* a-HfO2 with a surface OH coverage of 6.7 per nm², reaction O-H* + ZnEt2 → O-ZnEt* + C2H6 (ZnEt2 = diethylzinc) at a full inhibitor layer of (dimethylamino)trimethylsilane (bound by SiMe3(NMe2) + H* → SiC3H9* + C2H7N; 2.5 per nm²), less one molecule per cell,, surface cell area 1.19 nm², p = 10 Pa: transition-state theory on r²SCAN+rVV10 (remark: not checked against measurements; one patch of a glass that a learned potential made; with estimated vibrations) Arrhenius activation energy of the reaction from the adsorbed state (250 °C) 0.26 eV, log10 of the prefactor of the reaction from the adsorbed state in s⁻¹ (250 °C) 13.2, log10 of the rate constant of the reaction from the adsorbed state in s⁻¹ (250 °C) 10.7, log10 of the reverse rate constant in s⁻¹ (250 °C) -0.5, Arrhenius activation energy of desorption of the gaseous product (250 °C) 0.30 eV, log10 of the prefactor of desorption of the gaseous product in s⁻¹ (250 °C) 14.6